First-principles data

## ScHf2Si2 in P4/mbm, no. 127, (100) surface, 7.0 Å film
hybrid DFT (HSE06) results
remark: doubtful: it includes the strain energy of another functional's geometry
E_surf: 2.15 J/m^2

## AgCu3Ni2Sn2 in R-3m, no. 166, (11-20) surface, 10.7 Å film
BEEF-vdW results
remark: doubtful: it includes the strain energy of another functional's geometry
E_surf: 0.92 J/m^2

## AgHgSI in P2_12_12_1, no. 19, (010) surface, 3.8 Å film
PET-OMat-S (machine-learned potential) results
E_surf: 0.06 J/m^2

## RhPtNi2 in I-4m2, no. 119, (100) surface, 7.3 Å film
optB88-vdW results
remark: doubtful: it includes the strain energy of another functional's geometry
E_surf: 2.42 J/m^2